| Compound | Space group | System | Functional | Remark | Result |
|---|---|---|---|---|---|
| a-InGaO (In:Ga = 1:2) | - | O atom (neighbours Ga at 1.92 Å (which has 4 O), In at 2.05 Å (5 O), In at 2.14 Å (6 O)), undefected host, quenched structure no. 2, broadening width 1 eV, energies corrected to reproduce the experimental peak in ZnO | LAK with a full core hole on r2SCAN geometries | such values missed their lab check; a learned potential made the glass | O K-edge XANES onset energy at σ = 0.25 Mb 531.31 eV; intensity-weighted mean energy of the O K-edge absorption (528–548 eV) 538.63 eV; E_peak (O K-edge XAS, peak 1 of 3) 534.2 eV; hν at the 2nd of 3 O K-edge absorption maxima 539.4 eV; O K-edge absorption peak energy (3rd of 3 peaks) 544.6 eV |
| low-density a-InGaZnO₄ (ρ = 5.24 g/cm³) | - | O atom (neighbours Ga at 1.85 Å (which has 4 O), Zn at 1.93 Å (4 O), In at 2.17 Å (6 O); 3.27 Å from the defect) at an O vacancy (charge 0; the missing O was bonded to 1 Ga and 2 Zn; nearest metals Ga at 1.6 Å, Zn at 1.7 Å, Zn at 2.1 Å, Zn at 2.9 Å and Ga at 3.0 Å) | r2SCAN with half a core hole | such values missed their lab check; a learned potential made the glass; includes a lasting rearrangement of the glass | O K-edge absorption onset shift relative to the same atom without the defect 0.47 eV; change in oxygen K-edge X-ray absorption centroid energy from that of the same atom without the defect 0.09 eV |
| nitrogen adatom on NH-precovered molybdenum (321) (14.4 × 10¹⁴ NH per cm²) | - | surface cell area 1.11 nm² | rev-vdW-DF2 | the layer rearranges into a higher form than its reference, and a lower one may exist; the search may have missed a lower arrangement of the layer | Bader charge on the adsorbate (net) -1.23 e; work-function difference between the surface with and without the adsorbate 0.00 eV; harmonic ν_max of the adsorbate 590 cm-1 |
| a-InGaO (In:Ga = 2:1) | - | O atom (bonded to 2 In and 1 Ga at 1.97 to 2.14 Å), melt-quench model no. 3, without defects | LAK on r2SCAN geometries | such values missed their lab check; a learned potential made the glass | NQCC C_Q for ¹⁷O 3.81 MHz |
| H-terminated (111) face of diamond, one H on every top C atom | - | ordered monolayer of the alkene C14H28 (C-H* + R-CH=CH2 → C-CH2CH2R*, R = dodecyl), molecular coverage 3.65 nm⁻², 1 per periodic cell | optB88-vdW on rev-vdW-DF2 geometries | not checked against measurements | energy of reaction per attached molecule starting from the unfunctionalised substrate and the gas (negative if downhill) -1.61 eV |
| a-InZnO (In:Zn = 2:1) | - | O atom (bonded to 4 In; 3.78 Å from the defect) (the higher in coupling of 2 such) at interstitial H (charge -1; as a hydroxyl; nearest metals In at 2.4 Å, In at 2.7 Å, In at 2.7 Å, In at 2.8 Å and Zn at 2.8 Å) | r2SCAN | such values missed their lab check; a learned potential made the glass; the structure isn't a minimum in HSE06; it may ionize in a larger cell; metals trap two of the electrons, and in HSE06 such forms are almost never as stable as charge +1 | NQCC C_Q for ¹⁷O 2.63 MHz; electric-field-gradient (EFG) asymmetry η 0.68 |
| Cu in place of Si at the MoSi₂(110) (tetragonal) / TaN(0001) (WC-type, Ta-terminated) coincidence interface | - | one solute atom per 0.71 nm², with TaN strained 2.8% and 2.5% to fit a 4:9 surface-cell match at 0.1° rotation | PBEsol | the same calculation in r2SCAN missed its lab check; an idealized interface, with no sites tried inside the TaN; the conductor would break within itself first | Rice-Wang change in work of separation per solute atom, solute on the TaN fracture surface (negative if embrittling) 0.94 eV |
| tetragonal (P42/nmc) HfO2 with Sc on 6.25% of the cation sites and compensating vacancies on 1.56% of the O sites | - | clamped to the polar phase's (111) plane at +3% biaxial strain, in its own lowest orientation, one quasi-random Hf30Sc2O63 cell | PBEsol | the same calculation in r2SCAN+rVV10 missed its lab check; the tetragonal cell is distorted, and is tetragonal only on average | relative energy (polar Pca2_1 film = 0) -0.3 meV per formula unit |
| lone Ag adatom on 3% biaxially compressed Cu(110) | - | - | transition-state theory on RPBE with r2SCAN+rVV10's prefactor | not checked against measurements; the prefactor is assumed, and may be tenfold off | site-exchange rate per path with a top-layer atom, 25 °C 1.9e+07 s⁻¹; site-exchange rate per path with a top-layer atom, 100 °C 1.9e+08 s⁻¹; site-exchange rate per path with a top-layer atom, 250 °C 2.6e+09 s⁻¹; site-exchange rate per path with a top-layer atom, 400 °C 1.1e+10 s⁻¹ |
| bare, unpassivated (10-10) GaN | - | O atom (bonded to H and C; donating an H bond to N) of intact adsorbed HCOOH, at a coverage of 1.01/nm² | r2SCAN ΔSCF on r2SCAN+rVV10 geometries | not checked against measurements; at best metastable, as a reacted form is lower | O 1s core-level shift with respect to the O atom bound to H and C in gaseous HCOOH -3.89 eV; O 1s CLS, initial-state component, relative to O bonded to H and C in HCOOH(g) -1.74 eV; ΔE_final O 1s vs. O bonded to H and C in HCOOH vapour -2.15 eV |
| bare, unpassivated (001) surface of the C54 polymorph of TiSi₂ | - | surface Si atom (bonded to Si and 4 Ti, and to 2 C and Co of the adsorbate; level with the adsorbate-free surface's top heavy atom) beside intact adsorbed dicobalt hexacarbonyl tert-butylacetylene, at a coverage of 0.64/nm² | r2SCAN+rVV10 | the thin slab distorts; the surface is metastable, as it has a lower form; partly dissociated, with a bond stretched by over 18% | Si–Si bond length 2.54 Å; minimum bond distance r_min(Si–Ti) 2.58 Å; longest Si–Ti bond 2.96 Å; distance from Si to the nearest C atom of the adsorbate 2.01 Å; d_max(Si–C) to the adsorbate 2.14 Å; bond length between surface Si and adsorbate Co 2.36 Å |
| α-quartz SiO2 | P3221 | interstitial Ir, charge +2, spin 1/2, about C1 symmetry, nucleus: O with 2 Si at 1.68 to 1.70 Å and 1 Ir at 2.19 Å, 2.19 Å from the atom with the most spin | HSE06 | - | ¹⁷O isotropic hyperfine coupling constant -2.41 MHz; electron–nuclear dipolar coupling constant T for ¹⁷O (A∥ = A_iso + 2T) -0.79 MHz; ¹⁷O quadrupole coupling constant 6.47 MHz; EFG asymmetry (V_xx − V_yy)/V_zz 0.44; spin-up minus spin-down electron count in the atom's Voronoi cell 0.003 electrons; local p-channel spin population (PAW-sphere projection) -0.001 electrons |
| polar orthorhombic (Pca21) Hf0.5Zr0.5O2 with Er on 6.25% of the cation sites and compensating vacancies on 1.56% of the O sites | - | clamped to the polar phase's (111) plane at -2% biaxial strain, in its own lowest orientation, one quasi-random Hf15Zr15Er2O63 cell | r2SCAN+rVV10 | - | effective number of nearest neighbors of Er 6.4; average bond length of Er 2.232 Å; effective number of nearest neighbors of Hf 6.7; average bond length of Hf 2.117 Å; effective number of nearest neighbors of Zr 6.6; average bond length of Zr 2.129 Å |
| MeOH adsorbed on bare amorphous Al2O3 | - | intact molecule, surface coverage 0.90 nm^-2 | r2SCAN+rVV10 | one small patch, and a learned potential made the glass; at best metastable, as a reacted form is lower in r2SCAN+rVV10 | surface preparation energy (distortion to the adsorption geometry) 0.39 eV; ΔE_def of the adsorbate 0.05 eV; E_int between the deformed adsorbate and surface -1.95 eV; E_ads,nl (nonlocal dispersion part of the adsorption energy) -0.19 eV; change in zero-point energy upon adsorption 0.08 eV; highest-frequency harmonic mode of the adsorbate 3680 cm-1 |
| pristine (010) facet of Pnma NiSi (smallest lattice constant b) | - | Cl atom (in Cl4W; bonded to W, and to Ni of the surface; Cl-W 2.35 Å, Cl-surface Ni 2.43 Å) of reacted WCl5 (split into Cl4W (on Ni and Si) and Cl (on Si)), at a coverage of 0.89/nm² | PBEsol ΔSCF on r2SCAN+rVV10 geometries | its lab check passed, but had no case like this; the thin slab distorts; the surface is metastable, as it has a lower form; other products may be lower | Cl 2p3/2 BE (vs. E_F, one-point calibration to experiment) 198.68 eV |
| t-Hf₀.₅Zr₀.₅O₂ (101) slab in vacuum (P42/nmc, 5 cation layers) | - | clean slab, Hf and Zr on alternating planes, indexed to a 3.6 × 3.6 × 5.2 Å bulk cell | one-shot HSE06 on r2SCAN+rVV10 orbitals and geometries | not checked against measurements; it may have no barrier to the lower form; only metastable | surface energy per unit area (mean of both faces) 1.2 J/m^2; energy with respect to the bulk monoclinic (P21/c) phase 457.9 meV per cation |
| hydroxylated (-111) face of monoclinic-phase HfO₂ with singly coordinated OH at 2.3 nm⁻² and bridging OH at 2.3 nm⁻² | - | band of the symmetric C-H stretch of CH2 bonded to Al and C (one mode per cell) at the reacting site after the step O-H* + AlEt3 → O-AlEt2* + C2H6, cell area 1.3 nm² | r2SCAN+rVV10 | the product may have lower forms | average interatomic distance in the bonds that stretch 1.099 Å; interatomic force constant along the bond axis, from the Cartesian Hessian 28.6 eV/Å² |
| a shorted capacitor of polar (Pca21) HfO2 (001) between W(110) electrodes | - | 8 cation planes thick, bcc W strained to fit the film, abrupt single-domain model, polarization counted from cubic fluorite, with 1/2 O removed for each outermost cation at its top interface, polarized toward the top interface | RPBE on r2SCAN+rVV10 geometries | the same calculation in HSE06 missed its lab check | n-type Schottky barrier with polarisation pointing away from the interface 1.60 eV; Φ_n (P pointing toward the interface) 1.38 eV; hole Schottky barrier height with polarization pointing away from the interface 2.95 eV; hole Schottky barrier height with polarization pointing toward the interface 3.18 eV |
| addition reaction OsO₄ + GeH₄ → OsO₂(GeH₃O)(OH) in the gas phase | - | - | transition-state theory with Eckart tunneling on r2SCAN-D4//ωB97X-D3(BJ) | not checked against measurements; may be far slower at low pressure | log10 of the high-pressure-limit rate constant (cm³ molecule⁻¹ s⁻¹) at 100 °C -19.9; log10 of the high-pressure-limit rate constant (cm³ molecule⁻¹ s⁻¹) at 200 °C -18.3; log10 of the high-pressure-limit rate constant (cm³ molecule⁻¹ s⁻¹) at 300 °C -17.2; log10 of the high-pressure-limit rate constant (cm³ molecule⁻¹ s⁻¹) at 400 °C -16.4 |
| a-GaZnO (Ga:Zn = 5:1) | - | O atom (bonded to 3 Ga at 1.83 to 1.95 Å) (the 2nd highest in coupling of 3 such), melt-quench model no. 4, without defects | LAK on r2SCAN geometries | such values missed their lab check; a learned potential made the glass | NQCC C_Q for ¹⁷O 4.96 MHz |
| atomic Ir adsorbed on Si-terminated IrSi(011) (axes b < a < c) precovered with 15.3 Si per nm² | - | 1.57 nm² cell | RPBE//rev-vdW-DF2 | the same calculation in rev-vdW-DF2 missed its lab check on clean surfaces; the surface itself rearranges; an adsorbed state may be short-lived; the layer is metastable | ΔE_f (reference: Ir(s)) -1.12 eV; adsorption energy penalty vs. the clean surface (positive = weaker binding) -2.20 eV |
| reaction 2 WOCl4(g) + 3 SiH4(g) → W(s) + WO2Cl2(g) + 3 SiCl2(g) + 6 H2(g) | - | - | r2SCAN+rVV10//rev-vdW-DF2 | this method missed its lab check, putting depositions too far uphill | E_elec(products) − E_elec(reactants) 2.12 eV; ΔG at 200 °C with each gas at 1 bar -1.43 eV; ΔG at 300 °C with each gas at 1 bar -2.10 eV; ΔG at 400 °C with each gas at 1 bar -2.77 eV |
| fluorinated wurtzite ZnO(10-10), with 11.9 F per nm² | - | Si atom (in C3H9Si; bonded to 3 C, and to F of the surface) of reacted SiMe3Cl (split into C3H9Si (on F) and Cl (on Zn)), coverage 0.75 per nm² | r2SCAN ΔSCF on r2SCAN+rVV10 geometries | not checked against measurements; the surface is metastable, as it has a lower form; other products may be lower | Si 2p3/2 BE shift referenced to Si attached to 3 C and one Cl in chlorotrimethylsilane vapor 0.31 eV; initial-state contribution to the Si 2p3/2 core-level binding-energy shift relative to Si bonded to 3 C and Cl in gaseous SiMe3Cl 0.92 eV; final-state (screening) part of the Si 2p3/2 shift relative to Si bonded to 3 C and Cl in gaseous SiMe3Cl -0.61 eV |
| aqueous oxidation of the Si-H bond of Si-H on the dimer of a nine-atom cage cut from Si(100) and capped with H (a cluster model of silicon) by H2O2 with HCl | - | concerted oxidation pathway, 3 extra explicit waters, 1 mol L⁻¹ pre-associated etchant | ωB97M-V/C-PCM//B3LYP-D4 | this method missed its lab check | Gibbs free energy of association of the separated reactants into the reactant complex at 25 °C 31.1 kJ/mol; ΔG(separated reactants → product complex) at 25 °C -388.8 kJ/mol |